Li2NbBiO6 [R3], +2% uniaxial strain along [0001], other dimensions held by LAK → calculated bandgap 2.13 eV